r2SCAN meta-GGA predicts that the Pt9Cu3B5(20-21) surface [P-62m] has a γ_surf of 1.67 J/m².